Calculated properties

Q: What does optB88-vdW//rev-vdW-DF2 give for cyclo[C(CH2CH3)CHCH(O)CHCH] adsorbed on Ru(10-11) (remark: the same calculation in rev-vdW-DF2 missed its lab check)?
A: The formation energy (against CH4(g), H2O(g) and H2(g)) is 4.79 eV.

Task: estimate the RPBE on r2SCAN geometries result for the point defect V$_{N}$ (q = 0) in TaN [P$\bar{6}$m2, No. 187] (remark: not checked against measurements; may not be converged with the cell's size).
Answer: formation energy (against N2) 4.18 eV

Task: estimate the r2SCAN+rVV10//rev-vdW-DF2 result for adsorbed O atom on C$_6$H$_6$-precovered Mo(110), C$_6$H$_6$ precoverage 1.1 × 10¹⁴ cm⁻² (slab cell with a surface area of 1.75 nm²) (remark: the same calculation in rev-vdW-DF2 missed its lab check on clean surfaces).
Answer: formation energy (against H2O(g) and H2(g)) -1.96 eV

Task: estimate the HSE result for the self-trapped-hole peroxide state (q = +2) in a-In-Ga-Zn-O with In:Ga:Zn = 5:1:3 (on atoms within a few Å of an O site at the top of the valence band, originally bonded to Zn at 1.95 Å, Zn at 2.05 Å, In at 2.15 Å, In at 2.19 Å, Fermi level at the conduction band minimum, against the perfect film) (remark: a learned potential made the glass; not checked against measurements, and a related check on crystals missed; one site in one model).
Answer: formation energy (charge +2) 2.91 eV

Task: estimate the rev-vdW-DF2 result for cyclo[CH(O)CHCHCHCHCH] adsorbed on Rh(211) (remark: this method missed its lab check).
Answer: formation energy (against H2O(g), CH4(g) and H2(g)) 5.04 eV

Q: What does r²SCAN give for N occupying the oxygen site in underdense a-InGaZnO$_4$ (ρ = 4.75 g cm⁻³) (O site originally coordinated by two Ga (1.83, 1.85 Å) and one Zn (1.90 Å), Fermi level at the CBM, referenced to ½N$_2$ and ½O$_2$) (remark: a learned potential made the glass; not checked against measurements, and a related check on crystals missed; one site in one model; includes a lasting rearrangement of the glass)?
A: The formation energy (charge +1) is 5.91 eV.

Task: estimate the r2SCAN+rVV10//rev-vdW-DF2 result for Al(CH3CH(CH2)CH3)(acac) adsorbed on Al/Sc-terminated Al3Sc(111) (acac: acetylacetonate) (remark: the same calculation in rev-vdW-DF2 missed its lab check).
Answer: formation energy (against Al(s), CH4(g), H2O(g) and H2(g)) 5.46 eV

Q: What does r2SCAN+rVV10//rev-vdW-DF2 give for EtCp adsorbed on Si-terminated IrSi(011) (axes b < a < c) (remark: the same calculation in rev-vdW-DF2 missed its lab check)?
A: The formation energy (against CH4(g) and H2(g)) is 6.42 eV.

Task: estimate the HSE result for a substitutional fluorine impurity (F_O) in amorphous In-Ga-Zn-O of composition In:Ga:Zn = 1:1:2 (O site originally coordinated by two Zn (1.88, 1.88 Å) and one In (2.08 Å), Fermi level at the CBM, referenced to ½F$_2$ and ½O$_2$) (remark: a learned potential made the glass; not checked against measurements; one site in one model; may include the glass's own relaxation).
Answer: formation energy (charge +1) -1.05 eV

Task: estimate the optB88-vdW//rev-vdW-DF2 result for Ir(CO)3 adsorbed on Ir(211) (remark: the same calculation in rev-vdW-DF2 missed its lab check).
Answer: formation energy (against Ir(s), CH4(g), H2O(g) and H2(g)) 2.27 eV

Q: What does optB88-vdW//rev-vdW-DF2 give for Sc(CH3NC(CH3)NCH2)(Me-amd)2 adsorbed on Sc/Si-terminated ScSi(010) (axes c < a < b) (Me-amd: N,N'-dimethylacetamidinate) (remark: the same calculation in rev-vdW-DF2 missed its lab check; the program warned about an electronic state)?
A: The formation energy (against Sc(s), CH4(g), NH3(g) and H2(g)) is 5.55 eV.

Task: estimate the rev-vdW-DF2 result for CH3C(N)NCHO adsorbed on Cu(111) (remark: this method missed its lab check).
Answer: formation energy (against CH4(g), NH3(g), H2O(g) and H2(g)) 4.50 eV

Task: estimate the HISS result for O interstitial in amorphous In-Ga-Zn-O (In:Ga:Zn = 10:1:1) (at a site where it rests at charge 0 as a peroxide ion, with O bonded to In at 2.29 Å, In at 2.37 Å, and O bonded to Zn at 2.07 Å, In at 2.18 Å, In at 2.30 Å, Fermi level at the conduction band minimum, against ½O2) (remark: a learned potential made the glass; not checked against measurements, and a related check on crystals missed; one site in one model).
Answer: formation energy (charge 0) 1.10 eV and formation energy (charge -2) -1.07 eV

Q: What does RPBE//rev-vdW-DF2 give for adsorbed CH on the Mo–Si-terminated t-MoSi$_2$(110) surface (t = tetragonal) (remark: the same calculation in rev-vdW-DF2 missed its lab check)?
A: The formation energy (against CH4(g) and H2(g)) is 0.74 eV.

Task: estimate the rev-vdW-DF2 result for SiBr2I adsorbed on Si-terminated C54-TiSi2(111) (remark: this method missed its lab check).
Answer: formation energy (against HBr(g), SiH4(g), HI(g) and H2(g)) -3.41 eV

Q: What does r2SCAN+rVV10//rev-vdW-DF2 give for CH adsorbed on Si-terminated TiSi(210) (axes b < c < a) (remark: the same calculation in rev-vdW-DF2 missed its lab check)?
A: The formation energy (against CH4(g) and H2(g)) is 1.28 eV.